DFT results

1. PtPd$_{5}$ (space group P$\bar{6}$m2, hexagonal), cell parameters taken from PtAg$_{5}$: HSE06 mean density of states in a window of roughly ±0.2 eV centred on E$_{F}$ 1.803 states/eV per atom
2. HfTi2GeO8 (space group P2/m): HSE06 computed E$_{gap}$ 3.43 eV
3. B6N5As (space group Pmm2): SevenNet-0 (machine-learned potential) lowest q = 0 optical phonon frequency ν$_{opt}$ (minus sign if imaginary) 169.4 1/cm
4. LaZrCu2Ga2 (space group P-6m2): r²SCAN ρ$_{ab}$ (phonon-limited, 300 K) 133.0 μΩ-cm, e-ph resistivity at room temperature (I ∥ c) 476.7 μΩ-cm, λ 1.432, mean free path l$_{e}$ of conduction electrons at room temperature 2.035 nm